Simulation summary

r2SCAN+rVV10 predicts that Re_4 on single-layer WS2 (best structure from the search, no reaction with the substrate) (remark: this method missed its lab check; the intact adatom is only metastable; rests on an intact structure that is metastable against reacting with the surface; the program warned about an electronic state) has a detachment energy of one atom to an isolated adatom of 4.52 eV. r2SCAN+rVV10 gives Zn6 on θ-TaN(0001) terminated by a full NH layer in place of the next N (best structure from the search, no reaction with the substrate) (remark: this method missed its lab check; a larger cell may hold a lower, longer shape; the program warned about an electronic state; the slab's magnetism may be an artefact; an idealized termination) a detachment energy of one atom to an isolated adatom of 1.29 eV.